* O-precovered Ru(0001) (0.25 ML, hcp sites, 2×2), C atom (bonded to 3 H and Pt; one of 2 alike) of intact adsorbed Pt(MeCp)Me3, adsorbed at an areal density of 0.99/nm²: RPBE ΔSCF on r2SCAN+rVV10 geometries (remark: its lab check passed, but had no case like this; partly dissociated, with a bond stretched by over 18%) C 1s binding energy (referenced to the Fermi level, calibrated to one measured line) 283.97 eV
* bare β-Si3N4 (0001) surface, C atom (in CH3; bonded to 3 H, and to Si of the surface; one of 3 alike) of reacted InMe3 (split into In (on N) and 3 × CH3 (on Si)), adsorbed at an areal density of 0.67/nm²: PBEsol ΔSCF on r2SCAN+rVV10 geometries (remark: its lab check passed, but had no case like this; the surface is metastable, as it has a lower form; other products may be lower) C 1s core ionization energy (relative to the vacuum level of the surface with no adsorbate, calibrated using one experimental peak) 289.56 eV
* amorphous SiO2 surface at a coverage of 4.1 OH per nm², C atom (in a molecule with no bond to the surface; bonded to N and 2 C; C-N 1.36 Å, C-C 1.39 to 1.41 Å) of intact adsorbed benzotriazole, adsorbed at an areal density of 0.69/nm²: r2SCAN ΔSCF on r2SCAN+rVV10 geometries (remark: its lab check passed, but had no case like this; one small patch, and a learned potential made the glass; the surface is metastable, as it has a lower form) C 1s core ionization energy (relative to the vacuum level of the surface with no adsorbate, calibrated using one experimental peak) 291.55 eV
* clean Ir(111) surface, C atom (bonded to 3 H and C) of intact adsorbed BuSH, adsorbed at an areal density of 0.98/nm²: RPBE ΔSCF on r2SCAN+rVV10 geometries (remark: its lab check passed, but had no case like this) C 1s binding energy (referenced to the Fermi level, calibrated to one measured line) 284.28 eV
* OH- and H-passivated Si(100)-2×1 (one of each per dimer, OH lining one side of the row and H the other), C atom (in C4H8O; bonded to 2 H and 2 C; one of 2 alike) of reacted butanal (inserted into a surface Si-Si bond), adsorbed at an areal density of 0.85/nm²: r2SCAN ΔSCF on r2SCAN+rVV10 geometries (remark: other products may be lower) C 1s core ionization energy (relative to the vacuum level of the surface with no adsorbate, calibrated using one experimental peak) 289.47 eV
* bare RuAl(110), C atom (in C14H17Ru; bonded to H, 2 C and Ru; one of 4 alike) of reacted Ru(EtCp)2 (split into C14H17Ru (on Al and Ru) and H (on Ru)), coverage 1.00 per nm²: RPBE ΔSCF on r2SCAN+rVV10 geometries (remark: its lab check passed, but had no case like this; other products may be lower) C 1s binding energy (referenced to the Fermi level, calibrated to one measured line) 284.10 eV
* amorphous Al2O3 with 7.2 OH per nm², C atom (in C2H2; bonded to H and C, and to Al of the surface) of reacted C2H2 (turned into C2H3O (with OH from the slab, on Al)), coverage 0.90 per nm²: r2SCAN ΔSCF on r2SCAN+rVV10 geometries (remark: one small patch, and a learned potential made the glass; the surface is metastable, as it has a lower form; other products may be lower) C 1s core ionization energy (relative to the vacuum level of the surface with no adsorbate, calibrated using one experimental peak) 288.08 eV
* TiN(100) (clean surface), C atom (bonded to 2 C and O, and to Ti of the surface) of intact adsorbed hexafluoroacetylacetone (enol), adsorbed at an areal density of 0.86/nm²: RPBE ΔSCF on r2SCAN+rVV10 geometries (remark: its lab check passed, but had no case like this; at best metastable, as a reacted form is lower) C 1s binding energy (referenced to the Fermi level, calibrated to one measured line) 285.87 eV
* bare amorphous InGaZnO4, C atom (in C4H10Ga; bonded to 2 H, C and Ga; C-C 1.53 Å, C-Ga 1.99 Å) of reacted GaEt3 (split into C4H10Ga (on O) and C2H5 (on Ga)), coverage 0.86 per nm²: PBEsol ΔSCF on r2SCAN+rVV10 geometries (remark: its lab check passed, but had no case like this; one small patch, and a learned potential made the glass; other products may be lower) C 1s core ionization energy (relative to the vacuum level of the surface with no adsorbate, calibrated using one experimental peak) 289.36 eV
* AlN(0001) with 0.75 F per top-layer Al atom, C atom (in C2H6Al; bonded to 3 H and Al, and to Al of the surface) of reacted AlMe2Cl (split into C2H6Al (on Al and F) and Cl (on Al)), adsorbed at an areal density of 1.00/nm²: PBEsol ΔSCF on r2SCAN+rVV10 geometries (remark: its lab check passed, but had no case like this; the slab has an unscreened polarization field; the slab's own field lowers the top's lines by roughly 0.55 eV against the substrate's; other products may be lower) C 1s core ionization energy (relative to the vacuum level of the surface with no adsorbate, calibrated using one experimental peak) 290.45 eV
* monoclinic HfO2(-111) hydroxylated to 2.3 bridged and 2.3 terminal OH groups/nm², C atom (in C10H31N5Ta; bonded to 3 H and N; one of 10 alike) of reacted Ta(NMe2)5 (turned into C10H31N5Ta (with H from the slab, on Hf and O)), adsorbed at an areal density of 0.76/nm²: PBEsol ΔSCF on r2SCAN+rVV10 geometries (remark: its lab check passed, but had no case like this; other products may be lower) C 1s core ionization energy (relative to the vacuum level of the surface with no adsorbate, calibrated using one experimental peak) 289.95 eV
* clean Mo(110) surface, C atom (bonded to H, C and S, and to Mo of the surface) of intact adsorbed thiophene, adsorbed at an areal density of 0.89/nm²: RPBE ΔSCF on r2SCAN+rVV10 geometries (remark: its lab check passed, but had no case like this; at best metastable, as a reacted form is lower) C 1s binding energy (referenced to the Fermi level, calibrated to one measured line) 284.17 eV
* bare MgO(100), C atom (in C5H7O2; bonded to H and 2 C) of reacted acetylacetone (enol) (split into C5H7O2 (on Mg) and H (on O)), coverage 0.71 per nm²: PBEsol ΔSCF on r2SCAN+rVV10 geometries (remark: other products may be lower) C 1s core ionization energy (relative to the vacuum level of the surface with no adsorbate, calibrated using one experimental peak) 288.47 eV